[GFN1-xTB (tight binding)] MoSSe, nanosheet, ε_biax = +1.5% in plane: energy relative to the unstrained cell = 4.381 meV/atom, mean in-plane stress, positive in tension = 1.433 N/m
[RPBE] zirconium silicon sulfide (ZrSiS) [#129], +1.6% biaxial strain parallel to (110): energy relative to the unstrained cell = 6.987 meV/atom, mean in-plane stress, positive in tension = 3.815 GPa